Crystal; Symmetry; System; Method; Remark; Franck-Condon photoionization energy for hole release from charge +2 [eV]
monoclinic HfO2; P21/c; Hg on Hf's site, net spin 0 μB at charge +2 and 1 μB at charge +1; r2SCAN; "the host also self-traps holes; such energies were too low in their lab check"; 1.37